First-principles data

We ran r²SCAN on La2Ni4AlSi3 (P-4m2) and found that its mean imaginary part of the interband dielectric function from 800 to 2500 nm is 30.
When YRhGa5 (No. 123) is calculated with r²SCAN, the mean imaginary part of the interband dielectric function from 800 to 2500 nm is 30.
When Mg2NiRhSb2 (No. 72) is calculated with r²SCAN, the mean imaginary part of the interband dielectric function from 800 to 2500 nm is 22.
When SrAu9Zn3 (No. 12) is calculated with r²SCAN, the mean imaginary part of the interband dielectric function from 800 to 2500 nm is 47.
We ran r²SCAN on Pd8Zn2In (No. 71) and found that its mean imaginary part of the interband dielectric function from 800 to 2500 nm is 40.
When ZrPd9Te2 (P4/mmm) is calculated with r²SCAN, the mean imaginary part of the interband dielectric function from 800 to 2500 nm is 35.
When Sr2Zn17 (No. 166) is calculated with r²SCAN, the mean imaginary part of the interband dielectric function from 800 to 2500 nm is 58.
When La2Ni3AgSn4 (No. 115) is calculated with r²SCAN, the mean imaginary part of the interband dielectric function from 800 to 2500 nm is 26.
When Ti3IrO (No. 63) is calculated with r²SCAN, the mean imaginary part of the interband dielectric function from 800 to 2500 nm is 39.
When PrRuSi (P4/nmm) is calculated with r²SCAN, the mean imaginary part of the interband dielectric function from 800 to 2500 nm is 21.
We ran r²SCAN on Cu3Ag (No. 123) and found that its mean imaginary part of the interband dielectric function from 800 to 2500 nm is 5.9.
We ran r²SCAN on Ti5Ga11 (No. 99) and found that its mean imaginary part of the interband dielectric function from 800 to 2500 nm is 34.
When Y3RuPt2InSn2 (No. 38) is calculated with r²SCAN, the mean imaginary part of the interband dielectric function from 800 to 2500 nm is 20.
When VPt8 (No. 139) is calculated with r²SCAN, the mean imaginary part of the interband dielectric function from 800 to 2500 nm is 86.
We ran r²SCAN on ZrRhSn (No. 190) and found that its mean imaginary part of the interband dielectric function from 800 to 2500 nm is 22.
We ran r²SCAN on LuAgSi (No. 189) and found that its mean imaginary part of the interband dielectric function from 800 to 2500 nm is 21.